Simulation summary

With r2SCAN+rVV10, we obtain for an m-Hf0.5Zr0.5O2 (001) slab in vacuum (P21/c, 6 cation layers) (Hf and Zr in alternate planes, at -3% biaxial strain, bare) (remark: not checked against measurements) a layer-averaged cation Bader charge (cation layer 1, numbered from the side with the higher vacuum level) of 2.59 e, a layer-averaged cation Bader charge (cation layer 2, numbered from the side with the higher vacuum level) of 2.65 e, a layer-averaged cation Bader charge (cation layer 3, numbered from the side with the higher vacuum level) of 2.65 e, a layer-averaged cation Bader charge (cation layer 4, numbered from the side with the higher vacuum level) of 2.65 e, a layer-averaged cation Bader charge (cation layer 5, numbered from the side with the higher vacuum level) of 2.65 e and a layer-averaged cation Bader charge (cation layer 6, numbered from the side with the higher vacuum level) of 2.58 e.
With r2SCAN+rVV10, we obtain for a free-standing (011) film of 8 cation layers cut from monoclinic (P21/c) HfO2 (with 5 H2O taken up on each face per 37 Å² cell) (remark: not checked against measurements) a mean Bader charge of the cations in cation layer 1, counted inward from the surface and averaged over the two faces of 2.68 e, a mean Bader charge of the cations in cation layer 2, counted inward from the surface and averaged over the two faces of 2.65 e, a mean Bader charge of the cations in cation layer 3, counted inward from the surface and averaged over the two faces of 2.65 e and a mean Bader charge of the cations in cation layer 4, counted inward from the surface and averaged over the two faces of 2.65 e.
With r2SCAN+rVV10, we obtain for a freestanding (101)-oriented ZrO2 thin film 8 cation layers thick, cut from the ferroelectric orthorhombic Pca2_1 phase (polar axis c, at -1.5% biaxial strain, with 1 × (OH⁻ added on the positive face and H⁺ added on the negative face) per 36 Å² cell) (remark: not checked against measurements) a layer-averaged cation Bader charge (cation layer 1, numbered from the positive face of the polarisation) of 2.61 e, a layer-averaged cation Bader charge (cation layer 2, numbered from the positive face of the polarisation) of 2.66 e, a layer-averaged cation Bader charge (cation layer 3, numbered from the positive face of the polarisation) of 2.68 e, a layer-averaged cation Bader charge (cation layer 4, numbered from the positive face of the polarisation) of 2.68 e, a layer-averaged cation Bader charge (cation layer 5, numbered from the positive face of the polarisation) of 2.68 e and a layer-averaged cation Bader charge (cation layer 6, numbered from the positive face of the polarisation) of 2.68 e.
With r2SCAN+rVV10, we obtain for a free-standing TiO2(100) thin film (rutile, P42/mnm, 6 cation layers) (bare) (remark: not checked against measurements) a mean Bader charge of the cations in cation layer 1, counted inward from the surface and averaged over the two faces of 2.27 e, a mean Bader charge of the cations in cation layer 2, counted inward from the surface and averaged over the two faces of 2.35 e and a mean Bader charge of the cations in cation layer 3, counted inward from the surface and averaged over the two faces of 2.36 e.